Calculated properties

r2SCAN molecular dynamics run on AlN [P63mc], recoiling Al atom, wurtzite structure, bonded to 4 N, 192-atom cell at 0 K, kicked along [-0.73 1 -0.27 -0.28], 43° from pointing at a bonded neighbour, on a line that passes 1.0 Å from the N atom 3.5 Å ahead, one trajectory after a recoil of 88.7 eV finished: residual Al vacancy count = 1, residual N vacancy count = 0.00, number of surviving interstitials, off-site atoms and antisites = 3, like-atom replacement count = 1, final PKA distance d_final from its starting site = 3.2 Å